{"formula": "beta-silicon nitride", "case": "V(N) center, charge -2, spin 1/2, on the N site with 3 Si at a mean 1.74 Å, about Cs symmetry, nucleus: N with 3 Si at 1.71 to 1.82 Å, 3.79 Å from the atom with the most spin, mean of 2 alike", "xc": "HSE06", "¹⁴N isotropic hyperfine coupling constant [MHz]": 37.8, "axial part b of the ¹⁴N hyperfine interaction (A∥ = a_iso + 2b) [MHz]": 1.63, "quadrupolar coupling constant C_Q for nitrogen-14 [MHz]": -2.21, "asymmetry parameter of the electric-field-gradient (EFG) tensor": 0.12, "spin density integrated over the atom's Voronoi cell [electrons]": 0.053, "s-projected spin magnetization within the atom's PAW sphere [electrons]": 0.012}